With r2SCAN+rVV10, we obtain for Ba2GaTe4 (P2_1/m, #11) (remark: metallic, and in good metals electrons carry most of the heat) a B/G of 1.92, a longitudinal sound velocity of 3.00 km s⁻¹, a S-wave velocity VS of 1.66 km s⁻¹, a mean sound velocity vm of 1.85 km s⁻¹, a Debye temp. of 166 K and a κph,min of 0.32 W/m·K.

With DFT-r2SCAN, we obtain for CoCuHfRh (Pmmm, #47) a 450 nm reflectance of 60 %, a 550 nm reflectance of 59 %, a 633 nm reflectance of 58 % and a 650 nm reflectance of 58 %.

Calculations on CuPtTe4 (P2/m) with r2SCAN+rVV10 yield a calculated energy band gap of 0.00 eV.

With DFT-r2SCAN, we obtain for Cu2MgPd6 (P4_2/mnm, #136) a perceptual lightness L* of 83, a redness (a*) of 1, a color parameter b* of 5 and a chroma in the CIE L*a*b* colour space of 5.

Calculations on Nb2Ni2Pd (P4/mbm) with DFT-r2SCAN yield an ε2 at 0.5 eV excluding the intraband (Drude) term of 64, an ε2 at 0.75 eV excluding the intraband (Drude) term of 41, an ε2 at 1 eV excluding the intraband (Drude) term of 29, an ε2 at 1.25 eV excluding the intraband (Drude) term of 32, an ε2 at 1.5 eV excluding the intraband (Drude) term of 30 and an ε2 at 2 eV excluding the intraband (Drude) term of 22.

With DFT-r2SCAN, we obtain for Al3MgPd3 (R-3m, #166) an ε1 at 633 nm of -11 and an imaginary part of the relative permittivity at 633 nm of 4.0.

Calculations on ZrNiSiP (P4/nmm) with DFT-r2SCAN yield a 450 nm reflectance of 47 %, a 550 nm reflectance of 46 %, a 633 nm reflectance of 53 % and a 650 nm reflectance of 54 %.

With DFT-r2SCAN, we obtain for Au2MgNi (P4/mmm, #123) a worst-axis resistivity scaling figure of merit ρ0 × λ of 26.8 ×10⁻¹⁶ Ω m².